When monoclinic ordered Sn0.5Ge0.5O2 (P21/c) is calculated with SCAN, the mixing energy relative to SnO2 and GeO2 in the Pa-3 structure is -2.497 meV per atom.